Computed values

orthorhombic VMoGe4 in Cmmm, #65 by PET-OMAD-S (machine-learned potential) => energy of mixing from MoGe2 and VGe2 in the I4/mmm structure 2.055 meV/atom